Calculated properties

Within LDA on r²SCAN+rVV10 geometries, a substrate-free HfO₂ film 8 cation layers thick, cut parallel to the (011) plane of the monoclinic P21/c crystal (double-sided HF adsorption, 3 per side per 37 Å² cell) (remark: not checked against measurements; sensitive to the arrangement of H) is found to have an absolute vacuum-level difference between the two surfaces of 0.00 eV.